Simulation summary

SrPd₂Si₂ [P4/nmm] was studied in PET-MAD-S 1.6 (machine-learned potential), where its volume equals 19 Å³ per atom.